First-principles data

Ruddlesden-Popper Ba2SnO4 in I4/mmm / Meep, on r²SCAN+rVV10 with the gap of HSE06 / flat-lens zone efficiency at λ = 532 nm 25 %
2H-LiNbSe$_2$ in P6$_3$/mmc, No. 194 / r²SCAN+rVV10 / rigidity modulus 53 GPa / Young's modulus of elasticity 129 GPa